Simulation summary

Crystal, Symmetry, Method, Energy separation between the two highest valence bands [eV]
orthorhombic LaYO3, #74, r²SCAN, 0.26